Computed values

r2SCAN+rVV10 gives Zr(NEtMe)4 adsorbed on bare Ir(111) (coverage 0.63 × 10¹⁴ cm⁻², molecular state) a shortest bond from adsorbate Zr to surface Ir of 2.87 Å, a shortest bond from adsorbate N to surface Ir of 2.13 Å, a largest Zr-N bond length change, adsorbed minus free molecule of 0.349 Å, a largest C-N bond length change, adsorbed minus free molecule of 0.025 Å and a largest C-H bond length change, adsorbed minus free molecule of 0.014 Å.